First-principles data

formula & space group & system & functional & remark & isotropic HFCC of ²⁹Si [MHz] & silicon-29 dipolar hyperfine coupling constant (A∥ − A_iso)/2 [MHz] \\
\hline
4H-CSi & - & C self-interstitial neighboring B at the C position, 4H polytype, charge 0, spin 1/2, on the quasi-cubic site of C, about Cs symmetry, nucleus: Si with 3 C at 1.86 to 1.88 Å and 1 B at 1.90 Å, 2.56 Å from the atom with the most spin & DD-PBE0 on HSE06 geometries & this charge is never the stable one; the isotropic part lacks core polarization & -142 & -13.0 \\
Si & - & interstitial Mn, charge 0, spin 3/2, about C3v symmetry, nucleus: Si with 4 Si at 2.32 to 2.38 Å and 1 Mn at 2.48 Å, 2.48 Å from the atom with the most spin & r²SCAN on HSE06 geometries & the isotropic part lacks core polarization & 2.23 & 1.53 \\
N2OSi2 & Cmc21, orthorhombic & N vacancy defect, charge 0, spin 1/2, about C1 symmetry, nucleus: Si with 1 O at 1.65 Å and 2 N at 1.77 Å, 2.77 Å from the atom with the most spin & DD-PBE0 on HSE06 geometries & a lower, rearranged state exists; the state is in doubt; the isotropic part lacks core polarization & 64.9 & -8.72 \\
beta-N4Si3 & P63/m, hexagonal & interstitial Ti, charge 0, spin 1, about Ci symmetry, nucleus: Si with 4 N at 1.72 to 1.75 Å, 2.8 Å from the atom with the most spin, mean of 2 alike & DD-PBE0 on HSE06 geometries & this charge is never the stable one; the isotropic part lacks core polarization & -0.56 & -1.17 \\
alpha-quartz O2Si & - & P at the Si position neighboring F at the O position, charge -1, spin 1/2, about C1 symmetry, nucleus: Si with 3 O at 1.67 to 1.71 Å, 1 F at 1.69 Å and 1 P at 2.47 Å, 2.47 Å from the atom with the most spin & PBEsol on HSE06 geometries & this charge is never the stable one; the isotropic part lacks core polarization & -529 & -23.8 \\
zinc blende GeSi & - & interstitial Fe, an ordered alloy, charge +1, spin 3/2, about C3v symmetry, nucleus: Si with 4 Ge at 2.40 Å, 4.62 Å from the atom with the most spin, mean of 3 alike & r²SCAN on HSE06 geometries & the isotropic part lacks core polarization & -2.46 & -0.36 \\